Simulation summary

When Ca1 Ge1 N1 Ni1 in P4/nmm, No. 129 is calculated with anisotropic Eliashberg theory in r2SCAN, the r2SCAN superconducting critical temperature from the anisotropic Eliashberg equations is 0.0 K. We ran anisotropic Eliashberg theory in r2SCAN on B2 Co1 W2 in Immm, No. 71 and found that its r2SCAN superconducting critical temperature from the anisotropic Eliashberg equations is 0.2 K. When N6 Pr3 Re2 in I4/mmm, No. 139 is calculated with anisotropic Eliashberg theory in r2SCAN, the r2SCAN superconducting critical temperature from the anisotropic Eliashberg equations is 13.8 K. When Ca1 N2 Ta1 in R$\bar{3}$m, No. 166 is calculated with anisotropic Eliashberg theory in r2SCAN, the r2SCAN superconducting critical temperature from the anisotropic Eliashberg equations is 16.2 K. When Ba4 Nb4 O11 in P4/mmm, No. 123 is calculated with anisotropic Eliashberg theory in r2SCAN, the r2SCAN superconducting critical temperature from the anisotropic Eliashberg equations is 0.0 K. We ran anisotropic Eliashberg theory in r2SCAN on Al2 Ru3 Si1 in Cmmm, No. 65 and found that its r2SCAN superconducting critical temperature from the anisotropic Eliashberg equations is 0.0 K. We ran anisotropic Eliashberg theory in r2SCAN on C1 Ge1 V2 in P6$_3$/mmc, No. 194 and found that its r2SCAN superconducting critical temperature from the anisotropic Eliashberg equations is 3.1 K. We ran anisotropic Eliashberg theory in r2SCAN on N1 Ti2 Zn1 in Cmcm, No. 63 and found that its r2SCAN superconducting critical temperature from the anisotropic Eliashberg equations is 1.0 K. When BaNb4O6 in P4/mmm is calculated with anisotropic Eliashberg theory in r2SCAN, the r2SCAN superconducting critical temperature from the anisotropic Eliashberg equations is 0.0 K.